{"compound": "C₈H₁₆Cl₃N₄S₂Sb", "space_group": "P1̄", "method": "r2SCAN", "band gap Eg neglecting spin-orbit coupling (r2SCAN) [eV]": 3.15}
{"compound": "C₇H₂₄NNaO₅S₂", "space_group": "P1̄", "method": "r2SCAN", "band gap Eg neglecting spin-orbit coupling (r2SCAN) [eV]": 2.96}
{"compound": "Ba2InNbO6", "space_group": "Fm-3m", "method": "r2SCAN", "band gap Eg neglecting spin-orbit coupling (r2SCAN) [eV]": 4.04}
{"compound": "Na2CaMgF6", "space_group": "P21/c", "method": "r2SCAN", "band gap Eg neglecting spin-orbit coupling (r2SCAN) [eV]": 7.73}